Simulation summary

CsSe4S5 in P-1, No. 2 / r2SCAN+rVV10 / energy above competing phases: 81 meV/atom / cohesive energy: 2.89 eV/atom
Ir2Ga2Sn in P-4c2, No. 116 / r2SCAN meta-GGA (remark: with spin-orbit coupling) / energy above competing phases: 53 meV/atom
LiLa3MgO6 in R-3c / r2SCAN meta-GGA / energy above competing phases: 39 meV/atom
Rb2Hf6Ti9C12O6 in P-31m, No. 162 / r2SCAN meta-GGA / energy above competing phases: 37 meV/atom / states at Fermi level: 0.09 per eV per atom
HfTiW2C4 in P-3m1, No. 164 / r2SCAN meta-GGA (remark: with spin-orbit coupling) / energy above competing phases: 34 meV/atom
La4CuSb4 in P-4m2, No. 115 / r2SCAN meta-GGA (remark: with spin-orbit coupling) / energy above competing phases: 61 meV/atom
Sc5Hf6N12 in P-3m1, No. 164 / r2SCAN meta-GGA / energy above competing phases: 122 meV/atom / cohesive energy: 6.98 eV/atom / states at Fermi level: 0.15 per eV per atom
SrPbTe2 in R-3m, No. 166 / r2SCAN+rVV10 (remark: with spin-orbit coupling) / energy above competing phases: 31 meV/atom
TiAuB in P-3m1, No. 164 / r2SCAN meta-GGA (remark: with spin-orbit coupling) / energy above competing phases: 119 meV/atom
Li2CaO2 in P-3m1, No. 164 / r2SCAN meta-GGA / energy above competing phases: 26 meV/atom
AlTi15O32 in C2, No. 5 / r2SCAN+U / energy above competing phases: 30 meV/atom
Mg10Cd4SnTe16 in Imm2, No. 44 / r2SCAN+rVV10 / energy above competing phases: 29 meV/atom
PaMnGe in Pnma / r2SCAN meta-GGA / energy above competing phases: -28 meV/atom / states at Fermi level: 0.67 per eV per atom
Nb2InC in R-3m / r2SCAN meta-GGA / energy above competing phases: 49 meV/atom / states at Fermi level: 0.43 per eV per atom
Ba6Ti3Te2O18 in Imm2, No. 44 / r2SCAN meta-GGA / energy above competing phases: 21 meV/atom
Sr2Bi3FeO12 in P-31m / r2SCAN meta-GGA / energy above competing phases: 46 meV/atom
Mg3Mn(BF4)8 in C2/m / r2SCAN+rVV10 / energy above competing phases: 4 meV/atom
AgAuSc2O4 in R-3m / r2SCAN+rVV10 (remark: with spin-orbit coupling) / energy above competing phases: 32 meV/atom
NiCuBi in Fm-3m, No. 225 / r2SCAN+rVV10 / energy above competing phases: 72 meV/atom / states at Fermi level: 0.56 per eV per atom
NbO(AsO4) in Pna2_1, No. 33 / r2SCAN meta-GGA / energy above competing phases: 7 meV/atom
Pb2HfSnO6 in R3, No. 146 / HSE06 hybrid DFT (remark: with spin-orbit coupling) / energy above competing phases: 71 meV/atom
Bi7Se11 in R-3m, No. 166 / r2SCAN+rVV10 / energy above competing phases: 39 meV/atom / states at Fermi level: 0.22 per eV per atom
Ni2GeSb in Pmmn, No. 59 / r2SCAN meta-GGA / energy above competing phases: 28 meV/atom / states at Fermi level: 0.58 per eV per atom
Ca3MgTe4 in I4/mmm, No. 139 / r2SCAN+rVV10 / energy above competing phases: 39 meV/atom